Simulation summary

crystal, symmetry, case, functional, remark, result, experiment
GeBi3SbTe7, P3m1, at 1 GPa, GLLB-SC, -, calculated band gap 0.61 eV, -
Pd1 Pt1 Se4, "P2₁/c, monoclinic", +3% equibiaxial strain in (001), rev-vdW-DF2, -, longest distance from Se to its first shell of neighbours 2.532 Å; strain normal to the (001) plane -10.02 %, -
O3 V1 Zn1, "Cmcm, orthorhombic", -, r2SCAN, -, largest spin moment on one atom 1.031 μB, -
As1 Au2 Bi1 O8, "C2, monoclinic", +1% axial strain in the [100] direction, PBE, -, volume 17.2 Å³/atom, -
antiperovskite Mn₃PdN, "Pm-3m, cubic", -, PET-OMat-S (machine-learned potential), not the ground state, longitudinal speed of sound in a polycrystal 5.222 km/s; transverse speed of sound in a polycrystal 2.283 km/s; elastic Debye temperature 333.5 K, -
Zr3N, R-3c, -0.75% biaxial strain in the (0001) plane, LDA (VWN), doubtful: it includes the strain energy of another functional's geometry, energy relative to the unstrained cell -1.486 meV/atom, -
Li2BaTa2O7, I4/mmm, -, PBEsol, -, calculated band gap 2.15 eV, -
niobium(V) oxide, "Pmmn, orthorhombic", +2.25% equibiaxial strain in (010), r2SCAN, -, lattice constant a 3.907 Å; lattice constant b 12.70 Å; lattice constant c 4.058 Å; density 4.383 g/cm³; mean distance to the nearest neighbour 1.859 Å; shortest distance from O to its first shell of neighbours 1.766 Å, unstrained Nb2O5 (phase not stated): density = 4.47 g/cm³ (theoretical (fully dense))